rev-vdW-DF2//r2SCAN+rVV10 gives the reaction Al* + F* + Al(CH3)3(g) → Al(CH3)* + AlF(CH3)2(g) at a top Al atom (originally bonded to 6 F) on α-AlF3(01-12) at the hexacoordinated surface site (surface area of 1.92 nm² per cell) (remark: not checked against measurements) a reaction energy ΔE for taking up the ligand of -0.09 eV.
rev-vdW-DF2//r2SCAN+rVV10 predicts that the reaction BaCl* + F* + HCl(g) → BaCl2* + HF(g) at a top Ba atom (originally bonded to 7 F) on (111) BaF2 (surface area of 1.48 nm² per cell) (remark: not checked against measurements) has a reaction energy ΔE for taking up the ligand of -0.13 eV.
RPBE//r2SCAN+rVV10 gives the reaction Sn(acnac)2* + F* + Hacnac(g) → Sn(acnac)3* + HF(g) (acnac = 4-iminopent-2-en-2-olate) at a top Sn atom (originally bonded to 5 O and 1 F) on fluorinated rutile SnO2(110) (9.3 F/nm²) (surface area of 1.29 nm² per cell) (remark: not checked against measurements; a state may be metastable; crowded by its periodic images; sensitive to the slab's thickness) a reaction energy ΔE for taking up the ligand of 1.67 eV.
RPBE//r2SCAN+rVV10 predicts that the reaction Pb* + F* + HI(g) → PbI* + HF(g) at a top Pb atom (originally bonded to 7 F) on (111) face of β-PbF2 (surface area of 1.35 nm² per cell) (remark: not checked against measurements; may include a rearrangement of the surface) has a reaction energy ΔE for taking up the ligand of 0.53 eV.
rev-vdW-DF2//r2SCAN+rVV10 gives the reaction Hf(C2H5)3* + F* + Zn(C2H5)2(g) → Hf(C2H5)4* + ZnF(C2H5)(g) at the added Hf atom (originally bonded to 6 F) on HfF4(100) with a single extra HfF4 formula unit (surface area of 1.52 nm² per cell) (remark: not checked against measurements) a reaction energy ΔE for taking up the ligand of 1.77 eV.
HSE06-D3(BJ)//r2SCAN+rVV10 gives the reaction MgI* + F* + SiI4(g) → MgI2* + SiFI3(g) at a top Mg atom (originally bonded to 5 F) on (110) MgF2 (surface area of 1.58 nm² per cell) (remark: not checked against measurements; a state may be metastable) a reaction energy ΔE for taking up the ligand of 0.57 eV.
rev-vdW-DF2//r2SCAN+rVV10 gives the reaction HfH3* + F* + SiH4(g) → HfH4* + SiH3F(g) at a top Hf atom (originally bonded to 6 F) on non-crystalline HfF4 (surface area of 1.39 nm² per cell) (remark: not checked against measurements; includes a rearrangement of the surface; one site of one small amorphous model) a reaction energy ΔE for taking up the ligand of 0.99 eV.
rev-vdW-DF2//r2SCAN+rVV10 predicts that the reaction Ti(HCOO)* + F* + HCOOH(g) → Ti(HCOO)2* + HF(g) at a top Ti atom (originally bonded to 4 O and 2 F) on fluorinated anatase TiO2(101) with an F coverage of 10.3 nm⁻² (surface area of 1.16 nm² per cell) (remark: not checked against measurements) has a reaction energy ΔE for taking up the ligand of 0.31 eV.
ωB97M-V//r2SCAN+rVV10 predicts that the reaction Cu* + Cl* + CH4(g) → Cu(CH3)* + HCl(g) at a top Cu atom (originally bonded to 3 Cl) on (110) CuCl (surface area of 1.60 nm² per cell) (remark: not checked against measurements; the whole slab distorted, so it may not be the real surface) has a reaction energy ΔE for taking up the ligand of 1.85 eV.
RPBE//r2SCAN+rVV10 gives the reaction Ga(CF3COO)* + F* + CF3COOH(g) → Ga(CF3COO)2* + HF(g) at a top Ga atom (originally bonded to 3 F and 2 O) on fluorinated β-phase Ga2O3(010) with 11.6 F per square nanometre (surface area of 1.37 nm² per cell) (remark: not checked against measurements; the surface is metastable, as it has a lower form) a reaction energy ΔE for taking up the ligand of 0.43 eV.
HSE06-D3(BJ)//r2SCAN+rVV10 predicts that the reaction In* + PEt3(g) → In(PEt3)* at a top In atom (originally bonded to 3 O and 3 F) on surface-fluorinated bixbyite In2O3(111) (F coverage: 3.4 atoms/nm²) (surface area of 1.78 nm² per cell) (remark: not checked against measurements; a state may be metastable) has a reaction energy ΔE for taking up the ligand of -1.41 eV.
r2SCAN+rVV10 predicts that the reaction Sc(CH3COO)* + F* + CH3COOH(g) → Sc(CH3COO)2* + HF(g) at a top Sc atom (originally bonded to 5 F) on (100) ScF3 at the fivefold site (surface area of 1.62 nm² per cell) (remark: not checked against measurements; a state may be metastable; includes a rearrangement of the surface) has a reaction energy ΔE for taking up the ligand of -0.23 eV.
RPBE//r2SCAN+rVV10 predicts that the reaction Ga* + F* + HCOOH(g) → Ga(HCOO)* + HF(g) at a top Ga atom (originally bonded to 6 F) on GaF3(01-12) surface at a six-coordinate site (surface area of 2.01 nm² per cell) (remark: not checked against measurements; a state may be metastable) has a reaction energy ΔE for taking up the ligand of -0.45 eV.
RPBE//r2SCAN+rVV10 gives the reaction YCl3* + TMEDA(g) → YCl3(TMEDA)* (TMEDA = tetramethylethylenediamine) at a top Y atom (originally bonded to 5 O) on clean Y2O3(111), bixbyite (D5_3) structure (surface area of 1.94 nm² per cell) (remark: not checked against measurements; a state may be metastable) a reaction energy ΔE for taking up the ligand of 0.46 eV.
ωB97M-V//r2SCAN+rVV10 predicts that the reaction Ga* + Cl* + C2H6(g) → Ga(C2H5)* + HCl(g) at a top Ga atom (originally bonded to 3 N and 2 Cl) on GaN(0001):Cl (3 Cl per 4 top Ga) (surface area of 1.05 nm² per cell) (remark: not checked against measurements; the polar slab has an unscreened field) has a reaction energy ΔE for taking up the ligand of 1.39 eV.